First-principles data

DFT (LDA) run on tetragonal BiOCl (P4/nmm), 2D sheet, 2 layers finished: hole eff. mass (directional harmonic avg.) = 0.752 m_0
DFT (r2SCAN) run on SnHg3Se4 (Pmn21) (remark: doubtful) finished: hole eff. mass (directional harmonic avg.) = 0.670 m_0